We ran DFT (PBEsol) on lanthanum copper oxysulfide (LaCuOS) (space group P4/nmm) (uniaxially strained by -1.5% along [110]) and found that its mean transverse strain is 0.515 %.
When NbTi<sub>9</sub> (space group P-6m2) (uniaxially strained by -1.5% along [0001]) is calculated with DFT (r2SCAN), the mean transverse strain is 0.431 %.
We ran rev-vdW-DF2 on ScGe2SbTe5 (space group P3m1) (+1.6% uniaxial strain along [1-100]) and found that its mean transverse strain is -0.428 %.
We ran DFT (PBE) on zircon-type thulium vanadate (uniaxially strained by -1% along [110]) and found that its mean transverse strain is 0.392 %.
When Bi<sub>2</sub>FeO<sub>6</sub>Ru (space group R3) (uniaxially strained by -3% along [0001]) is calculated with DFT (PBE), the mean transverse strain is 0.670 %.
We ran DFT (PBE) on AsIn<sub>2</sub>P (space group I-42d) (uniaxially strained by +1.5% along [001]) and found that its mean transverse strain is -0.517 %.
When Al<sub>3</sub>Ni<sub>2</sub> (space group R-3m) (uniaxially strained by -1% along [0001]) is calculated with DFT (PBE), the mean transverse strain is 0.328 %.
We ran DFT-LDA on Co<sub>8</sub>Ta<sub>3</sub>Ti (space group P3m1) (uniaxially strained by +1.5% along [0001]) and found that its mean transverse strain is -0.394 %.
We ran DFT (PBEsol) on Bi<sub>3</sub>Sr<sub>5</sub> (space group P6<sub>3</sub>/mcm) (uniaxially strained by +1.5% along [11-20]) and found that its mean transverse strain is -0.352 %.
We ran rev-vdW-DF2 on MoS<sub>2</sub>TaTe<sub>2</sub> (space group P-6m2) (uniaxially strained by -0.8% along [0001]) and found that its mean transverse strain is 0.092 %.
When vanadium dioxide(R) (uniaxially strained by +2% along [001]) is calculated with DFT (PBEsol), the mean transverse strain is -0.577 %.
We ran DFT (r2SCAN) on beta-strontium disilicide (uniaxially strained by +1.2% along [001]) and found that its mean transverse strain is -0.289 %.